{"formula": "cubic HfFeIrIn", "sg": "F-43m, No. 216", "xc": "HSE06 hybrid DFT", "V/N [Å³/atom]": 16.0}
{"formula": "Y4InAl2N7", "sg": "R3m", "xc": "r2SCAN meta-GGA", "ρ [g/cc]": 5.896, "mean NN distance [Å]": 2.296, "length of lattice vector a [Å]": 3.308, "c-axis length [Å]": 55.48, "Y-site bond length averaged over the 6 nearest neighbours [Å]": 2.380}
{"formula": "chalcopyrite ZnSiAs2", "xc": "PET-MAD-S 1.6+D3(BJ) (machine-learned potential)", "V/N [Å³/atom]": 21.1}
{"formula": "trirutile MgBi2O6", "xc": "PET-OMat-S (machine-learned potential)", "V/N [Å³/atom]": 13.4}
{"formula": "orthorhombic B4P3Sb", "sg": "Amm2, No. 38", "xc": "r2SCAN meta-GGA", "calculated electronic band gap [eV]": 0.57}
{"formula": "orthorhombic CaMnAgGe2", "sg": "F222, No. 22", "xc": "HSE06 hybrid DFT", "DOS near EF (about ±0.4 eV) [states/eV per atom]": 0.224, "spin polarization near EF [%]": 0.15, "maximum local spin moment [Bohr magnetons]": 4.350, "mixing energy relative to CaAg2Ge2 and CaMn2Ge2 in the I4/mmm structure [meV atom⁻¹]": -28.62}
{"formula": "orthorhombic CaAuAs", "sg": "Amm2, No. 38", "xc": "HSE06 hybrid DFT", "calculated electronic band gap [eV]": 0.00}
{"formula": "tetragonal VNi5", "sg": "P4/mmm, No. 123", "xc": "DFT (PBEsol)", "polycrystalline transverse sound velocity [km s⁻¹]": 3.296, "elastic Debye temperature θD [K]": 498.0}
{"formula": "zinc blende ZnS", "case": "(110)-plane biaxial strain: +0.8%", "xc": "DD-RSH-CAM", "calculated electronic band gap [eV]": 3.94, "measured": "unstrained ZnS (β, F-43m): band gap = 3.6 eV (0 K)"}
{"formula": "trigonal Li3O", "sg": "P-31m, No. 162", "xc": "HSE06 hybrid DFT", "calculated electronic band gap [eV]": 0.00}
{"formula": "YZr2N3", "sg": "I4/mmm", "case": "+1% biaxial strain in the (001) plane", "xc": "SevenNet-0 (machine-learned potential)", "lowest ω_opt(Γ) (< 0 if imaginary) [cm^-1]": 124.8}
{"formula": "tetragonal Co2NiRu5", "sg": "I4/mmm, No. 139", "xc": "DFT (PBEsol)", "formation energy from the elements [eV atom⁻¹]": 0.17}